Computed values

SOGGA predicts that the (100) surface of Nb6WPt in I4/mmm (6.9 Å film) has a density of states within about 0.2 eV of the Fermi level of 1.203 states/eV per atom.
DFT (PBEsol) gives a (10-10) film of HfRhAs (about 11 Å thick (on the ordered crystal's own axes), with Zr for the outermost Hf) a density of states within about 0.2 eV of the Fermi level of 0.595 states/eV per atom.
r²SCAN+SOC gives the (10-11) facet of Ag3Te in No. 194 (thickness t = 10.6 Å) a density of states within about 0.2 eV of the Fermi level of 0.163 states/eV per atom.
PBEsol+SOC gives the (100) facet of Ge2NpPd2 in No. 139 (thickness t = 8.2 Å) a density of states within about 0.2 eV of the Fermi level of 1.588 states/eV per atom, a largest spin moment on one atom of 3.699 μB and a largest orbital moment on one atom, in size of 4.060 μB.
HISS gives the (100) facet of Al4Ti2Y in No. 139 (thickness t = 6.8 Å) a density of states within about 0.2 eV of the Fermi level of 0.648 states/eV per atom.
DFT (PBEsol) gives the (010) facet of Al5GaMn4 in No. 12 (thickness t = 7.9 Å) a density of states within about 0.2 eV of the Fermi level of 0.703 states/eV per atom, a spin polarisation near the Fermi level of -26.99 % and a largest spin moment on one atom of 2.891 μB.
r2SCAN meta-GGA predicts that the (001) surface of Ca4Sn2N in I41/amd (21.5 Å film) has a density of states within about 0.2 eV of the Fermi level of 0.524 states/eV per atom.
r²SCAN+SOC predicts that the (101) facet of GaZnZr4 in No. 124 (thickness t = 4.1 Å) has a density of states within about 0.2 eV of the Fermi level of 1.238 states/eV per atom.
vdW-DF-cx gives a sheet of HfMoSn3Se10 in Cm (2 layers) a density of states within about 0.2 eV of the Fermi level of 0.303 states/eV per atom.
HSE06 hybrid DFT gives the (100) facet of Co2GeNSr in No. 63 (thickness t = 3.9 Å) a density of states within about 0.2 eV of the Fermi level of 0.331 states/eV per atom.
DFT (PBEsol) predicts that the (110) facet of Sc2SeSi in No. 63 (thickness t = 7.6 Å) has a density of states within about 0.2 eV of the Fermi level of 0.808 states/eV per atom.
r²SCAN+SOC predicts that the (110) facet of AgCuScY in No. 99 (thickness t = 11.9 Å) has a density of states within about 0.2 eV of the Fermi level of 0.725 states/eV per atom.